Computed values

Within PET-OMat-S (machine-learned potential), TaNb3N4 [R-3m] is found to have a cell volume per atom of 11.0 A^3/atom.
Within DFT (PBEsol), Sr₂SbH [P4/mmm] is found to have a lowest Γ-point phonon frequency excluding acoustic modes (imaginary reported as negative) of 44.90 cm^-1.
As measured, HgTe (zincblende, F-43m) has a hole mass of 0.4 m_e. Within PBE+D4, cinnabar-type HgTe is found to have a m_h* (harmonic average over directions) of 0.793 m₀.
HfWN₂ [P-6m2] was studied in PET-OMat-S (machine-learned potential), where its G_VRH equals 190.1 GPa, its E_Hill equals 472.6 GPa, its stiffness matrix element C11 equals 561.0 GPa, its stiffness matrix element C12 equals 146.6 GPa, its stiffness matrix element C13 equals 185.5 GPa and its stiffness matrix element C33 equals 608.4 GPa.